| Formula | Space group | Case | Functional | ΔH<sub>f</sub> [eV per atom] |
|---|---|---|---|---|
| orthorhombic Ag<sub>2</sub>YInTe<sub>4</sub> | P222<sub>1</sub>, No. 17 | (2+2) SL | DFT (PBE) | -0.49 |